Computed values

Q: What does DFT-LDA give for Ge2 S1 Te1 (Cm, monoclinic) (biaxially strained by +1% in the (100) plane)?
A: The strain energy is 1.455 meV atom⁻¹ and the average in-plane stress (σxx + σyy)/2 (tensile > 0) is 1.066 GPa.

Task: estimate the r2SCAN+rVV10 result for In1 Sc1 Se2 (P63/mmc, hexagonal) (biaxially strained by +2% in the (0001) plane, cell otherwise fixed).
Answer: strain energy 6.625 meV atom⁻¹ and average in-plane stress (σxx + σyy)/2 (tensile > 0) 2.045 GPa

Task: estimate the DFT (PBEsol) result for Ga1 Li1 S1 Se1 (I212121, orthorhombic) (biaxially strained by -0.75% in the (001) plane).
Answer: strain energy 0.307 meV atom⁻¹ and average in-plane stress (σxx + σyy)/2 (tensile > 0) -0.312 GPa

Q: What does SevenNet-0 (machine-learned potential) give for Cu1 In1 O3 S1 Sr2 (P4/nmm, tetragonal) (biaxially strained by +1.6% in the (001) plane, cell otherwise fixed)?
A: The strain energy is 5.157 meV atom⁻¹ and the average in-plane stress (σxx + σyy)/2 (tensile > 0) is 3.002 GPa.

Q: What does PET-OMat-S+D3(BJ) (machine-learned potential) give for Bi3 O2 S3 (I4/mmm, tetragonal) (biaxially strained by +0.8% in the (001) plane)?
A: The strain energy is 1.514 meV atom⁻¹ and the average in-plane stress (σxx + σyy)/2 (tensile > 0) is 1.496 GPa.

Q: What does MS2 give for zinc blende CdTe (F-43m, cubic) (+1.6% axial strain along [110] at fixed cross-section)?
A: The strain energy is 1.625 meV atom⁻¹ and the axial stress under uniaxial loading (tensile positive) is 0.975 GPa.

Q: What does PET-OMat-S+D3(BJ) (machine-learned potential) give for PbF4 (I4/mmm) (+1% biaxial strain in the (001) plane)?
A: The strain energy is 1.931 meV atom⁻¹ and the average in-plane stress (σxx + σyy)/2 (tensile > 0) is 1.966 GPa.

Q: What does r2SCAN meta-GGA give for Al4 Ga1 N5 (I4/m, tetragonal) (+1.5% axial strain along [001] at fixed cross-section)?
A: The strain energy is 2.376 meV atom⁻¹ and the axial stress under uniaxial loading (tensile positive) is 6.183 GPa.

Task: estimate the r2SCAN+D3(BJ) result for β-NbNO (biaxially strained by +1.5% in the (010) plane).
Answer: strain energy 6.885 meV atom⁻¹ and average in-plane stress (σxx + σyy)/2 (tensile > 0) 6.807 GPa

Q: What does r2SCAN meta-GGA give for Au1 Cs1 F6 (R-3m, rhombohedral) (biaxially strained by -1% in the (0001) plane)?
A: The strain energy is 0.504 meV atom⁻¹ and the average in-plane stress (σxx + σyy)/2 (tensile > 0) is -0.453 GPa.

Q: What does GAM give for Ru5 Si4 Ta1 (P4/mmm, tetragonal) (biaxially strained by +1.5% in the (110) plane) (remark: doubtful)?
A: The strain energy is 7.860 meV atom⁻¹.

Task: estimate the rVV10 result for Cl1 I1 Tl2 (Amm2, orthorhombic) (biaxially strained by +0.5% in the (001) plane).
Answer: strain energy 0.256 meV atom⁻¹ and average in-plane stress (σxx + σyy)/2 (tensile > 0) 0.229 GPa

Q: What does DFT (PBEsol) give for Cu3 La6 Ni1 (Amm2, orthorhombic) (+1% axial strain along [010] at fixed cross-section)?
A: The strain energy is 0.637 meV atom⁻¹ and the axial stress under uniaxial loading (tensile positive) is 0.747 GPa.

Q: What does BEEF-vdW give for Al1 As1 In1 Sb1 (Pmm2, orthorhombic) (uniaxial strain ∥ [010]: +1.2%)?
A: The strain energy is 0.942 meV atom⁻¹ and the axial stress under uniaxial loading (tensile positive) is 0.816 GPa.

Q: What does PET-OMat-S (machine-learned potential) give for Mg1 O3 Zn2 (I-4m2, tetragonal) (biaxially strained by +2% in the (001) plane)?
A: The strain energy is 3.350 meV atom⁻¹ and the average in-plane stress (σxx + σyy)/2 (tensile > 0) is 2.169 GPa.

Task: estimate the DFT (PBEsol) result for Al4 O7 Sr1 (C2/c, monoclinic) (uniaxial strain ∥ [010]: +1%).
Answer: strain energy 0.632 meV atom⁻¹ and axial stress under uniaxial loading (tensile positive) 1.560 GPa

Task: estimate the SevenNet-l3i5+D3(BJ) (machine-learned potential) result for Br1 Cs2 I3 Pb1 (Immm, orthorhombic) (biaxially strained by +1.6% in the (001) plane, cell otherwise fixed).
Answer: strain energy 2.909 meV atom⁻¹ and average in-plane stress (σxx + σyy)/2 (tensile > 0) 0.558 GPa

Task: estimate the PET-OMat-S+D3(BJ) (machine-learned potential) result for Cs1 H4 K3 (I4/mmm, tetragonal) (biaxially strained by +2.4% in the (001) plane).
Answer: strain energy 2.779 meV atom⁻¹ and average in-plane stress (σxx + σyy)/2 (tensile > 0) 0.712 GPa

Task: estimate the MACE-MPA-0+D3(BJ) (machine-learned potential) result for O6 Pb1 Sr1 Te1 (P312, trigonal) (shear strain of +1.5% between the [0001] and [11-20] directions).
Answer: strain energy 0.363 meV atom⁻¹ and shear stress τ 0.491 GPa

Task: estimate the MACE-MPA-0 (machine-learned potential) result for Cd1 Pb2 Se4 Sn1 (R3m, rhombohedral) (uniaxial strain ∥ [0001]: -0.8%).
Answer: strain energy 0.219 meV atom⁻¹ and axial stress under uniaxial loading (tensile positive) -0.312 GPa

Task: estimate the r2SCAN meta-GGA result for Cl2 Li1 Rb1 (P4/nmm, tetragonal) (uniaxial strain ∥ [001]: +0.8%).
Answer: strain energy 0.207 meV atom⁻¹ and axial stress under uniaxial loading (tensile positive) 0.314 GPa

Q: What does PET-OMat-S (machine-learned potential) give for Pb2 S1 Sn1 Te2 (P3m1, trigonal) (biaxially strained by -1.6% in the (0001) plane)?
A: The strain energy is 2.693 meV atom⁻¹ and the average in-plane stress (σxx + σyy)/2 (tensile > 0) is -0.862 GPa.

Task: estimate the DFT (PBEsol) result for In2 N3 Sc1 (P3m1, trigonal) (biaxially strained by -1% in the (0001) plane).
Answer: strain energy 2.657 meV atom⁻¹ and average in-plane stress (σxx + σyy)/2 (tensile > 0) -2.801 GPa

Q: What does r2SCAN meta-GGA give for Hf1 O6 Pt1 Sr2 (C2/m, monoclinic) (biaxially strained by +3% in the (001) plane)?
A: The strain energy is 18.43 meV atom⁻¹ and the average in-plane stress (σxx + σyy)/2 (tensile > 0) is 7.509 GPa.

Task: estimate the r2SCAN+D3(BJ) result for Hf2TiS6 (P-3m1) (+2% biaxial strain in the (0001) plane, other dimensions held).
Answer: strain energy 9.227 meV atom⁻¹ and average in-plane stress (σxx + σyy)/2 (tensile > 0) 3.333 GPa

Task: estimate the EAM (force field) result for MoSi2-type Au2Al (biaxially strained by +1% in the (001) plane).
Answer: strain energy 0.803 meV atom⁻¹ and average in-plane stress (σxx + σyy)/2 (tensile > 0) 0.777 GPa

Task: estimate the DFT (PBEsol) result for C3 Mg2 (C2/m, monoclinic) (biaxially strained by +1.5% in the (100) plane).
Answer: strain energy 2.074 meV atom⁻¹ and average in-plane stress (σxx + σyy)/2 (tensile > 0) 1.999 GPa

Task: estimate the HSE06 hybrid DFT result for CsCl-type MnPd (biaxially strained by +2.4% in the (001) plane) (remark: not the ground state; doubtful).
Answer: strain energy -6.708 meV atom⁻¹

Q: What does r2SCAN meta-GGA give for Mg2 S1 Se4 Zn3 (R3m, rhombohedral) (biaxially strained by +1.6% in the (10-10) plane, cell otherwise fixed)?
A: The strain energy is 5.112 meV atom⁻¹ and the average in-plane stress (σxx + σyy)/2 (tensile > 0) is 2.111 GPa.

Task: estimate the PET-OMAD-S (machine-learned potential) result for F1 Rb3 Te1 (Pm-3m, cubic) (biaxially strained by +3% in the (001) plane).
Answer: strain energy 7.109 meV atom⁻¹ and average in-plane stress (σxx + σyy)/2 (tensile > 0) 1.184 GPa

Q: What does r2SCAN+rVV10 give for Cd1 Pb2 S5 Sn2 (R-3m, rhombohedral) (biaxially strained by -1.5% in the (0001) plane)?
A: The strain energy is 3.182 meV atom⁻¹ and the average in-plane stress (σxx + σyy)/2 (tensile > 0) is -1.422 GPa.

Q: What does r2SCAN meta-GGA give for Ag2 Cu2 Te4 Ti1 (I-42m, tetragonal) (biaxially strained by -1.5% in the (001) plane)?
A: The strain energy is 2.346 meV atom⁻¹ and the average in-plane stress (σxx + σyy)/2 (tensile > 0) is -0.958 GPa.